Simulation summary

Task: estimate the DD-r2SCANH result for NaBF4 (space group I41/a).
Answer: calculated band gap 15.23 eV

Task: estimate the r2SCAN, Reuss's bound at 300 K result for BaSc2Si3O10 (space group P2_1/m, #11).
Answer: r2SCAN-calculated K_Reuss at 300 K 111.3 GPa

Q: What does Boltzmann equation in PET-MAD, on a structure that the potential relaxed and DFT didn't give for NbS2Cl2 (space group C2/m, #12) (temperature: 300)?
A: The average κ_L at 300 K (MLIP, BTE) is 5.39 W m⁻¹ K⁻¹, the MLIP-BTE lattice thermal conductivity κ_L in the best-conducting direction at 300 K is 9.77 W m⁻¹ K⁻¹, the lowest directional lattice thermal conductivity at 300 K from the Boltzmann transport equation with a machine-learning interatomic potential is 0.24 W m⁻¹ K⁻¹, the lattice thermal conductivity anisotropy ratio κ_max/κ_min at 300 K (BTE, machine-learned potential) is 41.36, the mean lattice contribution to the thermal conductivity at 300 K with all elements monoisotopic (Boltzmann equation, machine-learnt potential) is 5.43 W m⁻¹ K⁻¹ and the mean frequency-normalised phonon linewidth at 300 K from MLIP-based Boltzmann transport is 1.4 %.

Q: What does r²SCAN give for Mg2ZnN2 (space group P-3m1)?
A: The enthalpy of formation is -0.41 eV atom⁻¹.